Computed values

formula & space group & theory & remark & bulk modulus K [GPa] \\
\hline
LiPtGa2 & Fm-3m & PET-OMAD-S (machine-learned potential) & - & 111 \\
Fe2Ni3Au & P4/mmm & DFT (r2SCAN) & doubtful: it relaxed to a cell whose proportions differ from the given one's by over 8% & 183 \\
LiSc2TaO6 & R3 & DFT (PBEsol) & - & 115 \\
Sc6Ga2C & Fm-3m & DFT (PBEsol) & - & 81 \\